Task: estimate the r²SCAN result for Al6P5Sb [P3m1].
Answer: electron effective mass 0.35 m_e

Task: estimate the revTPSS result for Cs₂PbH₄ [I4/mmm] (remark: doubtful).
Answer: electron effective mass 0.11 m_e

Task: estimate the TM result for BaMg₂SbBi [P3m1].
Answer: electron effective mass 0.32 m_e

Q: What does HISS give for CaInGeH [P3m1]?
A: The electron effective mass is 0.28 m_e.

Task: estimate the MVS result for SrCaO₂ [P4/nmm] (superlattice, 2/2 stacking) (remark: doubtful).
Answer: electron effective mass 0.53 m_e

Task: estimate the PBEsol result for TlIn₃H₄Te₄ [P1].
Answer: electron effective mass 0.36 m_e

Q: What does r²SCAN give for In₄AlAs₄Sb [R3m] (remark: doubtful: the gap is so narrow that the bands may be inverted)?
A: The electron effective mass is 0.02 m_e.

Task: estimate the AM05 result for NaHgBiBr3Cl3 [P1].
Answer: electron effective mass 1.19 m_e

Q: What does r²SCAN give for In₂P₂S₂TeSe₅ [P1]?
A: The electron effective mass is 0.84 m_e.

Q: What does mTASK give for LaSnSbO₆ [P312]?
A: The electron effective mass is 0.60 m_e.

Task: estimate the r²SCAN result for BeCd4S2Se3 [Imm2].
Answer: electron effective mass 0.15 m_e

Task: estimate the rev-vdW-DF2 result for LiBaBi [P6̄m2].
Answer: electron effective mass 0.07 m_e

Task: estimate the PBEsol result for Li₂BeSnSe₄ [I4̄].
Answer: electron effective mass 0.29 m_e

Task: estimate the r2SCAN+D3(BJ)-ATM result for HfGeO₄ [I4₁/amd].
Answer: electron effective mass 0.47 m_e

Task: estimate the r2SCAN+D3(BJ) result for LaYCu2O4 [P-3m1].
Answer: electron effective mass 0.85 m_e

Q: What does r²SCAN give for Cd₄BeSeTe₄ [R3m]?
A: The electron effective mass is 0.13 m_e.